First-principles data

r²SCAN run on Mn5Ge3(0001) surface (P63/mcm) finished: work function = 3.99 eV
r²SCAN run on Nd3Cu4Ge4(121) surface (Immm) finished: work function = 3.77 eV
PBEsol run on BaHfZrOs3PdAl2(001) surface (Pmmn) finished: work function = 2.21 eV
r²SCAN run on SrLa7Zr6N14 (R-3), (10-11) surface finished: work function = 2.33 eV
r2SCAN+rVV10 run on NaMo3Se3 (P63/m), (10-10) surface finished: work function = 3.67 eV
r2SCAN+rVV10 run on LaY3Se4(10-12) surface (P63/mmc) finished: work function = 2.92 eV
PBEsol run on Hf6ReZn5(132) surface (Cmmm) finished: work function = 4.39 eV
r²SCAN run on ScCuSb(0001) surface (P-6m2) finished: work function = 2.26 eV
r²SCAN run on V3Ni10Si (C2/m), (111) surface finished: work function = 4.94 eV
r²SCAN run on Sc2Ir3Al9 (Cmcm), (010) surface finished: work function = 3.72 eV
PBEsol run on Zr5CN4(01-12) surface (R-3m) finished: work function = 3.14 eV
r2SCAN+D4 run on Au5Bi2Sb4(0001) surface (P-3m1) finished: work function = 3.90 eV